First-principles data

bilayer with TiNBr on top of PtTe2 by r2SCAN+rVV10 (remark: unreliable, as it has next to no gap) → interlayer binding energy 12.5 meV/Å^2, interlayer distance 3.61 angstrom, interfacial dipole 0.500 eV
bilayer with CdPSe3 on top of BiClTe by r2SCAN+rVV10 → interlayer binding energy 11.8 meV/Å^2, interlayer distance 3.67 angstrom, interfacial dipole -0.0133 eV
MoO3 on phosphorene by r2SCAN+rVV10 (remark: unreliable, as it has next to no gap) → interlayer binding energy 14.5 meV/Å^2, interlayer distance 3.01 angstrom
bilayer with CaI2 on top of PtTeSe by r2SCAN+rVV10 → interlayer binding energy 10.3 meV/Å^2, interlayer distance 3.64 angstrom, interfacial dipole -0.153 eV
bilayer with PbO on top of WS2 by r2SCAN+rVV10 → interlayer binding energy 13.8 meV/Å^2, interlayer distance 3.58 angstrom, interfacial dipole -0.196 eV
bilayer with PbFI on top of In2Se3-tet by r2SCAN+rVV10 → interlayer binding energy 10.4 meV/Å^2, interlayer distance 3.68 angstrom, interfacial dipole -0.0608 eV
bilayer with GaS on top of MgAl2Se4 by r2SCAN+rVV10 → interlayer binding energy 11.9 meV/Å^2, interlayer distance 3.57 angstrom, interfacial dipole 0.0554 eV
bilayer with PbI2 on top of GeSe by r2SCAN+rVV10 → interlayer binding energy 12.8 meV/Å^2, interlayer distance 3.46 angstrom, interfacial dipole -0.0914 eV
bilayer with ZrSe2 on top of WTeS by r2SCAN+rVV10 → interlayer binding energy 15.6 meV/Å^2, interlayer distance 3.37 angstrom, interfacial dipole 0.0352 eV
bilayer with ZrSe2 on top of MoSeTe by r2SCAN+rVV10 (remark: unreliable, as it has next to no gap) → interlayer binding energy 15.9 meV/Å^2, interlayer distance 3.65 angstrom, interfacial dipole 0.270 eV
bilayer with CdBr2 on top of BiOBr by r2SCAN+rVV10 → interlayer binding energy 9.98 meV/Å^2, interlayer distance 3.49 angstrom, interfacial dipole -0.0191 eV